First-principles data

Ta(HBr)(NH)(ads) on nitrogen-terminated ε-TaN(10-11) by rev-vdW-DF2 -> net Bader charge on the adsorbate -0.23 e, work function change on adsorption (one adsorbate per 1.12 nm²) -0.79 eV, highest harmonic wavenumber of the adsorbate 3329 cm-1
AlMe2F adsorbed on bare Cu(111), non-dissociative adsorption, θ = 1.14 nm⁻² by r²SCAN+rVV10 -> net Bader charge on the adsorbate -0.01 e, work function change on adsorption -0.08 eV